Computed values

r2SCAN meta-GGA run on Cl at the Σ5 (210)[001] symmetric tilt grain boundary in bcc Mo, 1.13 solute atoms per nm² (remark: this method missed its lab check) finished: segregation energy at the most stable site, relative to the most stable site in bulk Mo (negative = bound) = -2.71 eV